First-principles data

At the transition-state theory on rev-vdW-DF2//r2SCAN+rVV10 level, TiCl4 adsorbed on a full inhibitor layer of acetic acid (bound by AcOH + OH* → C2H3O2* + H2O; 4.1 per nm²), less one molecule per cell, on amorphous TiO2 with 4.1 OH per nm² (1.46 nm² cell, gas at 10 Pa) (remark: not checked against measurements; one patch of a glass that a learned potential made; with estimated vibrations) shows a common logarithm of the fraction of sites occupied by the intact molecule at equilibrium at 250 °C, disregarding reactions of -7.0. At the transition-state theory on rev-vdW-DF2//r2SCAN+rVV10 level, tricarbonyl(1,3-cyclohexadiene)ruthenium adsorbed on a full inhibitor layer of butanethiol (bound by BuSH → C4H9S* + ½ H2; 5.6 per nm²), less one molecule per cell, on bare TiN(100) (1.78 nm² cell, gas at 10 Pa) (remark: not checked against measurements; the reference layer relaxed to a lower form; with estimated vibrations) shows a common logarithm of the fraction of sites occupied by the intact molecule at equilibrium at 250 °C, disregarding reactions of -10.8. At the transition-state theory on ωB97M-V//r2SCAN+rVV10 level, dicarbonyl(cyclopentadienyl)(ethyl)ruthenium adsorbed on a full inhibitor layer of (dimethylamino)trimethylsilane (bound by SiMe3(NMe2) + H* → SiC3H9* + C2H7N; 2.8 per nm²), less one molecule per cell, on a-SiO2 with an OH site density of 4.1 sites/nm² (surface cell area 1.45 nm², p = 10 Pa) (remark: not checked against measurements; one patch of a glass that a learned potential made; the slab has a lower form; with estimated vibrations) shows a common logarithm of the fraction of sites occupied by the intact molecule at equilibrium at 250 °C, disregarding reactions of -7.4. According to transition-state theory on rev-vdW-DF2//r2SCAN+rVV10, methoxo(methyl)bis(methylcyclopentadienyl)hafnium adsorbed on a full inhibitor layer of acetylacetone (enol) (bound by Hacac → C5H7O2* + ½ H2; 2.7 per nm²) on bare Cu(111) (1.48 nm² cell, gas at 10 Pa) (remark: not checked against measurements; the inhibitors move aside, over an unknown barrier; with estimated vibrations) has a common logarithm of the fraction of sites occupied by the intact molecule at equilibrium at 250 °C, disregarding reactions of -10.6. According to transition-state theory on rev-vdW-DF2//r2SCAN+rVV10, H2 adsorbed on a full inhibitor layer of methanethiol (bound by MeSH + OH* → CH3S* + H2O; 4.5 per nm²) on a-Al2O3 with an OH site density of 7.2 sites/nm² (surface cell area 1.11 nm², p = 10 Pa) (remark: r2SCAN+rVV10 missed its lab check on layers' densities and losses; one patch of a glass that a learned potential made; the slab has a lower form) has a common logarithm of the fraction of sites occupied by the intact molecule at equilibrium at 250 °C, disregarding reactions of -7.6. At the transition-state theory on r2SCAN+rVV10 level, MoCl5 adsorbed on a full inhibitor layer of bis(dimethylamino)dimethylsilane (bound by SiMe2(NMe2)2 + H* → SiC4H12N* + C2H7N; 2.3 per nm²) on hydroxylated m-ZrO2(-111) surface (4.5 bridging OH/nm²) (surface cell area 1.33 nm², p = 10 Pa) (remark: not checked against measurements; the reference layer relaxed to a lower form; with estimated vibrations) shows a common logarithm of the fraction of sites occupied by the intact molecule at equilibrium at 400 °C, disregarding reactions of -10.3. According to transition-state theory on rev-vdW-DF2//r2SCAN+rVV10, aniline adsorbed on clean NiAl(110) (surface cell area 0.92 nm², p = 10 Pa) (remark: not checked against measurements) has a common logarithm of the fraction of sites occupied by the intact molecule at equilibrium at 250 °C, disregarding reactions of -4.8. According to transition-state theory on r2SCAN+rVV10, Mo(CO)6 adsorbed on a full inhibitor layer of butanal (bound by butanal → C4H7O* + ½ H2; 4.0 per nm²), less one molecule per cell, on bare W(110) (1.48 nm² cell, gas at 10 Pa) (remark: not checked against measurements; with estimated vibrations) has a common logarithm of the fraction of sites occupied by the intact molecule at equilibrium at 250 °C, disregarding reactions of -7.1.